{"formula": "rhombohedral Mg7Ag12Ga", "sg": "R3m", "xc": "r2SCAN meta-GGA", "average volume per atom [A^3/atom]": 17.6}
{"formula": "orthorhombic HoAsSe", "sg": "Pnma", "case": "(100) surface", "xc": "r2SCAN meta-GGA", "remark": "on (100), next to Ho and Se", "DFT-r2SCAN reaction barrier for H2 dissociation starting from the free molecule and clean surface [eV]": 2.152, "dissociative chemisorption energy of H2 with fragments on neighbouring sites at the r²SCAN level [eV]": 2.07, "r2SCAN transition-state energy for H2 dissociation [eV]": 2.15}